Simulation summary

optB88-vdW//r2SCAN+rVV10 run on bare Ru(0001), reaction Ru(tmm)(CO)3 → Ru(tmm)(CO)2* + CO* (Ru(tmm)(CO)3 = tricarbonyl(trimethylenemethane)ruthenium) at a full inhibitor layer of pentanenitrile (bound by BuCN → C5H8N* + ½ H2; 2.5 per nm²), 1.57 nm² cell (remark: not checked against measurements; from a constrained structure, not a true saddle; the inhibitors move aside, over an unknown barrier; the top may be a constrained point on the way into the layer) finished: apparent activation energy relative to the separated reactants = 0.55 eV, change in transition-state energy due to the inhibitor (inhibited − uninhibited, most favorable site on each) = 3.70 eV
optB88-vdW//r2SCAN+rVV10 run on amorphous SiO2 with 4.1 OH per nm², reaction O-H* + HfCl4 → O-HfCl3* + HCl at a full inhibitor layer of CF3COOH (bound by CF3COOH + OH* → C2O2F3* + H2O; 3.4 per nm²), less one molecule per cell,, 1.45 nm² cell (remark: not checked against measurements; one patch of a glass that a learned potential made; the slab has a lower form) finished: apparent activation energy relative to the separated reactants = -0.42 eV, Ea from the adsorbed state = 0.48 eV, change in transition-state energy due to the inhibitor (inhibited − uninhibited, most favorable site on each) = 0.27 eV, reaction energy before product desorption, relative to the separated reactants = -0.54 eV, reaction energy between isolated reactants and isolated products = -0.48 eV
r2SCAN+rVV10 run on porous methylated silica glass (SiCOH) containing two CH3 groups per three Si (modeled by Si27C18O45H54), reaction Si-O + H2O → Si-OH + H-O of one molecule with one Si-O bond, attack on the Si of an SiO4 unit at one 1.61 Å bond chosen for a low saddle point, leaving O shared by 2 Si with a bridging angle of 148° (remark: barely checked against measurements; the glass is a bond-switching model; probably about 0.2 eV too low, to judge by coupled cluster on molecules) finished: reaction barrier measured from the free molecule and the empty glass = 0.95 eV, activation energy Ea from the lowest-energy pre-reaction state at the bond = 1.34 eV
r2SCAN+rVV10 run on bare C54-TiSi2(001), reaction [C4H9S]* + MoCl5 → Cl* + [C4H9S]MoCl4 at a full inhibitor layer of butanethiol (bound by BuSH → C4H9S* + H*; 5.1 per nm²), 1.57 nm² cell (remark: not checked against measurements; from a constrained structure, not a true saddle; other bonds change too; the slab has a lower form) finished: apparent activation energy relative to the separated reactants = -0.43 eV
PBE0-D3(BJ) on r2SCAN+rVV10 geometries run on amorphous phase of MgSiO3, reaction Si-O + HF → Si-F + H-O of one molecule with one Si-O bond, 3 typical bonds, averaged (remark: barely checked against measurements; a learned potential made the glass; probably about 0.2 eV too low, to judge by coupled cluster on molecules; the search is unsure in glasses with a metal; many such bonds gave no path; at some sites the attacked bond doesn't fully break; at some sites a higher saddle may lie on the way) finished: reaction barrier measured from the free molecule and the empty glass = 1.48 eV
optB88-vdW//r2SCAN+rVV10 run on hydroxylated m-ZrO2(-111) with 4.5 bridging OH/nm², reaction O-H* + Ru(tmm)(CO)3 → O-Ru(CO)3(tmm·H)* (Ru(tmm)(CO)3 = tricarbonyl(trimethylenemethane)ruthenium) at a full inhibitor layer of 3-hexyne (bound by hexyne + H* → C6H11*; 3.0 per nm²), 1.33 nm² periodic slab model (remark: not checked against measurements; a higher saddle may lie on the way) finished: apparent activation energy relative to the separated reactants = 2.89 eV, Ea from the adsorbed state = 3.51 eV, change in transition-state energy due to the inhibitor (inhibited − uninhibited, most favorable site on each) = 2.77 eV
r2SCAN+rVV10 run on a-Si3N4 surface bearing 4.3 NH2 groups and 4.3 NH groups per nm², reaction N-H* + Ru(EtCp)(dmpd) → N-Ru(EtCp)* + Hdmpd (Ru(EtCp)(dmpd) = (2,4-dimethylpentadienyl)(ethylcyclopentadienyl)ruthenium) at a full inhibitor layer of acetic acid (bound by AcOH + NH2* → C2H3O2* + NH3; 4.3 per nm²), less one molecule per cell,, 1.16 nm² periodic slab model (remark: not checked against measurements; from a constrained structure, not a true saddle; its edge-sharing tetrahedra may be unusually reactive; one patch of a glass that a learned potential made; the slab has a lower form) finished: apparent activation energy relative to the separated reactants = 2.16 eV, Ea from the adsorbed state = 3.17 eV, change in transition-state energy due to the inhibitor (inhibited − uninhibited, most favorable site on each) = 1.85 eV
HSE06-D3(BJ)//r2SCAN+rVV10 run on amorphous Al2O3 with 7.2 OH per nm², reaction [C2H3O2]* + MoO2Cl2 → Cl* + [C2H3O2]MoO2Cl* at a full inhibitor layer of acetic acid (bound by AcOH + OH* → C2H3O2* + H2O; 5.4 per nm²), less one molecule per cell,, 1.11 nm² cell (remark: not checked against measurements; one patch of a glass that a learned potential made; the reference layer relaxed to a lower form; the slab has a lower form) finished: apparent activation energy relative to the separated reactants = 0.23 eV, Ea from the adsorbed state = 1.45 eV, reaction energy before product desorption, relative to the separated reactants = -0.24 eV
optB88-vdW//r2SCAN+rVV10 run on bare W(110) surface, reaction Mo(NtBu)2(NMe2)2 → Mo(NtBu)2(NMe2)* + NMe2* (Mo(NtBu)2(NMe2)2 = bis(tert-butylimido)bis(dimethylamido)molybdenum) at a full inhibitor layer of ethanol (bound by EtOH → C2H5O* + ½ H2; 6.7 per nm²), less one molecule per cell,, 1.48 nm² periodic slab model (remark: not checked against measurements; its electronic state is in doubt; the reference layer relaxed to a lower form) finished: apparent activation energy relative to the separated reactants = 2.06 eV, Ea from the adsorbed state = 3.11 eV, change in transition-state energy due to the inhibitor (inhibited − uninhibited, most favorable site on each) = 6.86 eV
optB88-vdW//r2SCAN+rVV10 run on bare TiN(100) slab, reaction MoOCl4 → MoOCl3* + Cl* at a full inhibitor layer of acetylacetone (enol) (bound by Hacac → C5H7O2* + ½ H2; 3.4 per nm²), 1.78 nm² periodic slab model (remark: not checked against measurements; its electronic state is in doubt) finished: apparent activation energy relative to the separated reactants = -0.83 eV, change in transition-state energy due to the inhibitor (inhibited − uninhibited, most favorable site on each) = 3.93 eV
optB88-vdW//r2SCAN+rVV10 run on bare Cu(111) surface, reaction Ru(EtCp)2 → Ru(EtCp)* + EtCp* (Ru(EtCp)2 = bis(ethylcyclopentadienyl)ruthenium) at a full inhibitor layer of aniline (bound by aniline → C6H6N* + ½ H2; 5.4 per nm²), less one molecule per cell,, 1.48 nm² periodic slab model (remark: not checked against measurements; a surface atom is drawn up, over an unknown barrier; the top may be a constrained point on the way into the layer) finished: apparent activation energy relative to the separated reactants = 4.55 eV, change in transition-state energy due to the inhibitor (inhibited − uninhibited, most favorable site on each) = 4.78 eV
r2SCAN+rVV10 run on silicon-rich amorphous SiN:H network in which H makes up 13% of the atoms (Si52N56H16 cell), reaction Si-N + NH3 → Si-NH2 + H-N of one molecule with one Si-N bond, at one 1.78 Å bond picked as typical, with the attacked Si bonded to 3 N and 1 Si, and the leaving N to 3 Si at angles of 116° and 122° to the bond (remark: barely checked against measurements; the glass is a bond-switching model; probably about 0.2 eV too low, to judge by coupled cluster on molecules; the attacked bond doesn't fully break) finished: reaction barrier measured from the free molecule and the empty glass = 1.94 eV, activation energy Ea from the lowest-energy pre-reaction state at the bond = 2.55 eV
rev-vdW-DF2//r2SCAN+rVV10 run on bare Co(0001) surface, reaction Ru(tmm)(CO)3 → Ru(tmm)(CO)2* + CO* (Ru(tmm)(CO)3 = tricarbonyl(trimethylenemethane)ruthenium) at a full inhibitor layer of ethanol (bound by EtOH → C2H5O* + ½ H2; 5.4 per nm²), less one molecule per cell,, 1.47 nm² periodic slab model (remark: not checked against measurements; from a constrained structure, not a true saddle; the reference layer relaxed to a lower form; the top may be a constrained point on the way into the layer) finished: apparent activation energy relative to the separated reactants = 0.89 eV, change in transition-state energy due to the inhibitor (inhibited − uninhibited, most favorable site on each) = 3.30 eV
HSE06-D3(BJ)//r2SCAN+rVV10 run on native oxide of molybdenum, modeled as amorphous MoO3 with 4.1 OH per nm², reaction O-H* + MoCl5 → O-MoCl4* + HCl at a full inhibitor layer of 3-hexyne (bound by hexyne + H* → C6H11*; 2.7 per nm²), 1.46 nm² periodic slab model (remark: not checked against measurements; a higher saddle may lie on the way; from a constrained structure, not a true saddle; one patch of a glass that a learned potential made; the products lie above the transition state) finished: apparent activation energy relative to the separated reactants = 0.06 eV, change in transition-state energy due to the inhibitor (inhibited − uninhibited, most favorable site on each) = 0.18 eV
r2SCAN+rVV10 run on Si42C10O64 model of amorphous silicon oxycarbide containing 9 at.% carbon and no hydrogen, reaction Si-O + H2O → Si-OH + H-O of one molecule with one Si-O bond, single site chosen for a low-energy TS and product: bond length 1.68 Å, Si under attack bound to 3 O and 1 C, departing O bound to 2 Si with a bond angle of 125° (remark: barely checked against measurements; the glass is a bond-switching model; probably about 0.2 eV too low, to judge by coupled cluster on molecules) finished: reaction barrier measured from the free molecule and the empty glass = -0.21 eV, activation energy Ea from the lowest-energy pre-reaction state at the bond = 0.34 eV
rev-vdW-DF2//r2SCAN+rVV10 run on a-HfO2 (6.7 OH/nm²), reaction [C6H6N]* + Hf(OtBu)4 → OtBu* + [C6H6N]Hf(OtBu)3 (Hf(OtBu)4 = tetrakis(tert-butoxo)hafnium) at a full inhibitor layer of aniline (bound by aniline + OH* → C6H6N* + H2O; 4.2 per nm²), less one molecule per cell,, 1.19 nm² periodic slab model (remark: not checked against measurements; an unconfirmed saddle; one patch of a glass that a learned potential made) finished: apparent activation energy relative to the separated reactants = 1.16 eV
PBE0-D3(BJ) on r2SCAN+rVV10 geometries run on amorphous SiOₓ with x = 1.75 (modelled as Si40O70), reaction Si-O + HF → Si-F + H-O of one molecule with one Si-O bond, at one 1.62 Å bond picked as typical, with the attacked Si bonded to 4 O, and the leaving O to 2 Si at an angle of 135° to the bond (remark: barely checked against measurements; the glass is a bond-switching model; probably about 0.2 eV too low, to judge by coupled cluster on molecules; the attacked bond doesn't fully break; a higher saddle may lie on the way) finished: reaction barrier measured from the free molecule and the empty glass = 1.17 eV, activation energy Ea from the lowest-energy pre-reaction state at the bond = 1.56 eV
rev-vdW-DF2 on r2SCAN+rVV10 geometries run on a-SiCN:H (39 at.% H, Si36N22C28H54), reaction Si-H + H2S → Si-SH + H2 of one molecule with one Si-H bond, at a representative 1.5 Å Si–H bond, with the attacked Si coordinated by 1 H, 1 N and 2 C, and the leaving H by 1 Si (remark: barely checked against measurements; the glass is a bond-switching model; probably about 0.2 eV too low, to judge by coupled cluster on molecules) finished: reaction barrier measured from the free molecule and the empty glass = 1.63 eV, activation energy Ea from the lowest-energy pre-reaction state at the bond = 2.09 eV
rev-vdW-DF2//r2SCAN+rVV10 run on a-Ta2O5 (4.7 OH/nm²), reaction [C5H7O2]* + Hf(NMe2)4 → NMe2* + [C5H7O2]Hf(NMe2)3* (Hf(NMe2)4 = tetrakis(dimethylamido)hafnium) at a full inhibitor layer of acetylacetone (enol) (bound by Hacac + OH* → C5H7O2* + H2O; 3.1 per nm²), less one molecule per cell,, 1.27 nm² periodic slab model (remark: not checked against measurements; from a constrained structure, not a true saddle; one patch of a glass that a learned potential made; the slab has a lower form) finished: apparent activation energy relative to the separated reactants = -0.63 eV
r2SCAN on r2SCAN+rVV10 geometries run on OSG (SiCOH) with one methyl group per Si atom (modeled as Si22C22O33H66), reaction Si-O + NH3 → Si-NH2 + H-O of one molecule with one Si-O bond, single site chosen for a low-energy TS and product: bond length 1.65 Å, Si under attack bound to 3 O and 1 C, departing O bound to 2 Si with a bond angle of 128° (remark: barely checked against measurements; the glass is a bond-switching model; probably about 0.2 eV too low, to judge by coupled cluster on molecules) finished: reaction barrier measured from the free molecule and the empty glass = 1.12 eV, activation energy Ea from the lowest-energy pre-reaction state at the bond = 1.17 eV
r2SCAN+rVV10 run on bare Mo(110) surface, reaction Mo(C6H6)2 → C12H11Mo* + H* (by C-H scission) at a full inhibitor layer of butanethiol (bound by BuSH → C4H9S* + ½ H2; 5.9 per nm²), less one molecule per cell,, 1.54 nm² periodic slab model (remark: not checked against measurements; a spectator ligand has slipped on or left its metal; a structure isn't fully relaxed) finished: apparent activation energy relative to the separated reactants = 2.62 eV, change in transition-state energy due to the inhibitor (inhibited − uninhibited, most favorable site on each) = 5.97 eV, reaction energy before product desorption, relative to the separated reactants = 1.48 eV
optB88-vdW//r2SCAN+rVV10 run on Cu2O(100) slab with 5.6 bridge-bonded OH per nm² (native Cu oxide model), reaction HfCl4 → HfCl3* + Cl* at a full inhibitor layer of acetylacetone (enol) (bound by Hacac + OH* → C5H7O2* + H2O; 2.8 per nm²), 1.43 nm² periodic slab model (remark: not checked against measurements; from a constrained structure, not a true saddle; the top may be a constrained point on the way into the layer) finished: apparent activation energy relative to the separated reactants = 0.08 eV, change in transition-state energy due to the inhibitor (inhibited − uninhibited, most favorable site on each) = 1.06 eV
r2SCAN+rVV10 run on OH-covered wurtzite CoO(0001) (5.7 bridging OH/nm²) as a model for the native oxide on Co, reaction [C2H3O2]* + HfCl4 → Cl* + [C2H3O2]HfCl3* at a full inhibitor layer of acetic acid (bound by AcOH + OH* → C2H3O2* + H2O; 5.7 per nm²), less one molecule per cell,, 1.40 nm² periodic slab model (remark: not checked against measurements; from a constrained structure, not a true saddle; the constraint may raise the top) finished: apparent activation energy relative to the separated reactants = -0.63 eV, Ea from the adsorbed state = 1.53 eV
PBE0-D3(BJ) on r2SCAN+rVV10 geometries run on fluorosilicate glass (SiOF) with 7% F (modelled as Si36F8O68), reaction Si-O + HF → Si-F + H-O of one molecule with one Si-O bond, mean over 3 typical bonds (remark: barely checked against measurements; the glass is a bond-switching model; probably about 0.2 eV too low, to judge by coupled cluster on molecules) finished: reaction barrier measured from the free molecule and the empty glass = 1.13 eV, activation energy Ea from the lowest-energy pre-reaction state at the bond = 1.28 eV